DFT results

Within r2SCAN, dibarium germanate in P2_1/m, #11 is found to have a mean Bader basin volume (Ba) of 24.6 Å³, a mean Bader basin volume (Ge) of 7.9 Å³ and a mean Bader basin volume (O) of 17.3 Å³.
Within r2SCAN, Y2NbRu2 in Immm is found to have a mean Bader basin volume (Y) of 16.2 Å³, a mean Bader basin volume (Nb) of 20.8 Å³ and a mean Bader basin volume (Ru) of 26.1 Å³.
Within r²SCAN+rVV10, Ag2TlAsCl6 in R3, #146 is found to have a mean Bader basin volume (Tl) of 31.2 Å³, a mean Bader basin volume (Ag) of 19.7 Å³, a mean Bader basin volume (As) of 14.5 Å³ and a mean Bader basin volume (Cl) of 28.6 Å³.
AgLa4Se2S in P2/m, #10 was studied in r²SCAN+rVV10, where its mean Bader basin volume (Ag) equals 34.7 Å³, its mean Bader basin volume (La) equals 23.8 Å³, its mean Bader basin volume (Se) equals 32.6 Å³ and its mean Bader basin volume (S) equals 29.3 Å³.
Pd2RhCoAs2 in P-4m2, #115 was studied in r2SCAN, where its mean Bader basin volume (Co) equals 10.6 Å³, its mean Bader basin volume (Rh) equals 14.5 Å³, its mean Bader basin volume (Pd) equals 16.7 Å³ and its mean Bader basin volume (As) equals 14.7 Å³.
UZnCsSe3 in Cmcm, #63 was studied in r²SCAN+rVV10, where its mean Bader basin volume (Cs) equals 38.2 Å³, its mean Bader basin volume (Zn) equals 14.6 Å³, its mean Bader basin volume (U) equals 22.4 Å³ and its mean Bader basin volume (Se) equals 37.3 Å³.
Within r2SCAN, Pt4RhFe5 in Pmmm, #47 is found to have a mean Bader basin volume (Fe) of 10.0 Å³, a mean Bader basin volume (Rh) of 15.9 Å³ and a mean Bader basin volume (Pt) of 18.0 Å³.
C21H24O11 in P1, #1 was studied in r²SCAN+rVV10, where its mean Bader basin volume (C) equals 8.2 Å³, its mean Bader basin volume (H) equals 6.2 Å³ and its mean Bader basin volume (O) equals 16.2 Å³.
CmSiO4 in I4_1/amd, #141 was studied in r2SCAN, where its mean Bader basin volume (Cm) equals 15.1 Å³, its mean Bader basin volume (Si) equals 2.8 Å³ and its mean Bader basin volume (O) equals 14.7 Å³.
Within r2SCAN, Fe2BaP2 in I4/mmm, #139 is found to have a mean Bader basin volume (Ba) of 25.5 Å³, a mean Bader basin volume (Fe) of 12.1 Å³ and a mean Bader basin volume (P) of 23.4 Å³.
Within r²SCAN+rVV10, Y3InS in Cmcm is found to have a mean Bader basin volume (Y) of 20.1 Å³, a mean Bader basin volume (In) of 43.8 Å³ and a mean Bader basin volume (S) of 27.0 Å³.
Within r2SCAN, Zn4CuMg5 in P4/mmm, #123 is found to have a mean Bader basin volume (Mg) of 6.3 Å³, a mean Bader basin volume (Cu) of 26.0 Å³ and a mean Bader basin volume (Zn) of 27.9 Å³.
Within r²SCAN+rVV10, C8H14CdO12 in P-1, #2 is found to have a mean Bader basin volume (Cd) of 14.6 Å³, a mean Bader basin volume (H) of 2.9 Å³, a mean Bader basin volume (C) of 8.1 Å³ and a mean Bader basin volume (O) of 16.3 Å³.
Within r2SCAN, HgCu2NaF8 in I422, #97 is found to have a mean Bader basin volume (Na) of 7.9 Å³, a mean Bader basin volume (Cu) of 9.6 Å³, a mean Bader basin volume (Hg) of 16.3 Å³ and a mean Bader basin volume (F) of 13.1 Å³.
Within r2SCAN, Al4MgO7 in C2/c, #15 is found to have a mean Bader basin volume (Mg) of 5.0 Å³, a mean Bader basin volume (Al) of 3.5 Å³ and a mean Bader basin volume (O) of 16.6 Å³.
Within r²SCAN+U, RhCu2TeO6 in P-1, #2 is found to have a mean Bader basin volume (Cu) of 12.3 Å³, a mean Bader basin volume (Rh) of 12.1 Å³, a mean Bader basin volume (Te) of 9.6 Å³ and a mean Bader basin volume (O) of 12.9 Å³.
Within r²SCAN+rVV10, C24H21F2NO3 in P1 is found to have a mean Bader basin volume (C) of 9.6 Å³, a mean Bader basin volume (H) of 6.1 Å³, a mean Bader basin volume (O) of 15.4 Å³, a mean Bader basin volume (N) of 13.3 Å³ and a mean Bader basin volume (F) of 16.2 Å³.
Ga3Pt2Ba4 in C2/m, #12 was studied in r2SCAN, where its mean Bader basin volume (Ba) equals 34.3 Å³, its mean Bader basin volume (Pt) equals 28.9 Å³ and its mean Bader basin volume (Ga) equals 25.3 Å³.
Ga5Ir6Co in Immm, #71 was studied in r2SCAN, where its mean Bader basin volume (Co) equals 9.7 Å³, its mean Bader basin volume (Ir) equals 17.7 Å³ and its mean Bader basin volume (Ga) equals 9.6 Å³.
Within r2SCAN, YHfIn in P4/nmm is found to have a mean Bader basin volume (Y) of 18.5 Å³, a mean Bader basin volume (Hf) of 22.6 Å³ and a mean Bader basin volume (In) of 37.7 Å³.
Within r2SCAN, NbHf2C3 in Pnma, #62 is found to have a mean Bader basin volume (Hf) of 10.8 Å³, a mean Bader basin volume (Nb) of 11.3 Å³ and a mean Bader basin volume (C) of 13.1 Å³.
Within r2SCAN, cubic titanium(II) hydride is found to have a mean Bader basin volume (Ti) of 9.6 Å³ and a mean Bader basin volume (H) of 5.9 Å³.
Within r2SCAN, CoNi2Pt9 in P4/mmm is found to have a mean Bader basin volume (Co) of 9.6 Å³, a mean Bader basin volume (Ni) of 9.9 Å³ and a mean Bader basin volume (Pt) of 15.9 Å³.
Within r2SCAN, Ti3Ge in Cmcm is found to have a mean Bader basin volume (Ti) of 13.5 Å³ and a mean Bader basin volume (Ge) of 23.7 Å³.